DFT results

With r²SCAN, we obtain for MgPt2In2 in Pmmn, no. 59 a reflectance (450 nm) of 42 %, a reflectance (550 nm) of 64 %, a reflectance (633 nm) of 71 % and a reflectance (650 nm) of 72 %. With r²SCAN+rVV10, we obtain for C10H9BrCuNS in P-1 an energy above hull of 264 meV/atom, a cohesive energy of 4.84 eV/atom and a density of 2.07 g/cm³. With r²SCAN, we obtain for cubic double perovskite Ba2YIrO6 a mean Bader charge (Ba) of 1.58 e, a mean Bader charge (Y) of 2.17 e, a mean Bader charge (Ir) of 2.06 e and a mean Bader charge (O) of -1.23 e. Calculations on Zr2MnPd in P4/mmm, no. 123 with r²SCAN yield a reflectance (450 nm) of 48 %, a reflectance (550 nm) of 56 %, a reflectance (633 nm) of 59 % and a reflectance (650 nm) of 60 %. Calculations on Na2CoS2 in Ibam with r²SCAN yield a gap slope with pressure of -38.9 meV/GPa, a calculated gap slope with log volume of 1.45 eV, a calculated least direct gap slope with log volume of 1.63 eV, a log moment slope with log volume of 0.29 and a hydrostatic bulk modulus of 37.1 GPa. With r²SCAN, we obtain for Nb14PdPt in Cmmm, no. 65 an interband ε2 (0.5 eV) of 155, an interband ε2 (0.75 eV) of 96, an interband ε2 (1 eV) of 63, an interband ε2 (1.25 eV) of 44, an interband ε2 (1.5 eV) of 34 and an interband ε2 (2 eV) of 25. Calculations on LiPuI3 in P21/m with r²SCAN+rVV10 yield a site moments (Pu) of 5.42 μB. With r²SCAN+rVV10, we obtain for C10H21ClCuN3Si in P-1 a formation energy of -0.2 eV/atom.